Computed values

When an aluminum–carbon defect pair (AlZr–CO) in monoclinic zirconium dioxide (charge +2, spin 1/2, on the O site with 3 Zr at a mean 2.09 Å, about C1 symmetry, nucleus: Zr with 7 O at 2.03 to 2.36 Å, 3.41 Å from the atom with the most spin) is calculated with DD-PBE0 on HSE06 geometries (remark: the isotropic part lacks core polarization), the ⁹¹Zr anisotropic hyperfine coupling constant b (A∥ = a + 2b) is -1.08 MHz.
We ran DD-PBE0 on HSE06 geometries on N on O's site next to a vacancy of O in ZrSiO4 (I41/amd) (charge +2, spin 1/2, about Cs symmetry, nucleus: Zr with 6 O at 2.01 to 2.22 Å and 1 N at 2.28 Å, 2.28 Å from the atom with the most spin) (remark: the isotropic part lacks core polarization) and found that its ⁹¹Zr anisotropic hyperfine coupling constant b (A∥ = a + 2b) is 0.73 MHz.
When a lithium–zirconium defect pair (LiGa–ZrGa) in monoclinic gallium(III) oxide (charge 0, spin 1/2, on the Ga site with 4 O at a mean 1.84 Å and the Ga site with 6 O at a mean 2.00 Å, about C1 symmetry, nucleus: Zr with 6 O at 1.92 to 2.29 Å, part of the defect, 4.48 Å from the atom with the most spin) is calculated with PBEsol on HSE06 geometries (remark: the isotropic part lacks core polarization), the ⁹¹Zr anisotropic hyperfine coupling constant b (A∥ = a + 2b) is -0.29 MHz.
We ran DFT-HSE06 on a magnesium–zirconium defect pair (MgAl–ZrAl) in aluminum nitride (charge +1, spin 1/2, about Cs symmetry, nucleus: Zr with 5 N at 2.03 to 2.91 Å, part of the defect, 5.03 Å from the atom with the most spin) (remark: rough, as it's sensitive to the k-mesh; the isotropic part lacks core polarization) and found that its ⁹¹Zr anisotropic hyperfine coupling constant b (A∥ = a + 2b) is -0.78 MHz.
When Si on Hf's site next to interstitial O in HfZrO4 (Pc) (polar orthorhombic phase, Hf and Zr in alternate (001) planes, charge -1, spin 1/2, about C1 symmetry, nucleus: Zr with 8 O at 2.13 to 2.45 Å, 2.29 Å from the atom with the most spin) is calculated with r2SCAN on HSE06 geometries (remark: this charge is never the stable one; the isotropic part lacks core polarization; in a test radical the isotropic part was over 25% off the all-electron value), the ⁹¹Zr anisotropic hyperfine coupling constant b (A∥ = a + 2b) is 0.69 MHz.
When a zirconium–oxygen defect pair (Zr(Si)–Oᵢ) in low quartz (silicon dioxide) (charge -1, spin 1/2, about C1 symmetry, nucleus: Zr with 5 O at 1.95 to 2.06 Å, part of the defect, 2.06 Å from the atom with the most spin) is calculated with DD-PBE0 on HSE06 geometries (remark: the isotropic part lacks core polarization), the ⁹¹Zr anisotropic hyperfine coupling constant b (A∥ = a + 2b) is 0.91 MHz.
When a zirconium–vacancy defect pair (ZrHf–VO) in monoclinic hafnia (charge +1, spin 1/2, on the O site with 3 Hf at a mean 2.08 Å, about C1 symmetry, nucleus: Zr with 6 O at 2.03 to 2.24 Å, part of the defect and with the most spin) is calculated with r2SCAN on HSE06 geometries (remark: the isotropic part lacks core polarization; in a test radical the isotropic part was over 25% off the all-electron value), the ⁹¹Zr anisotropic hyperfine coupling constant b (A∥ = a + 2b) is -14.1 MHz.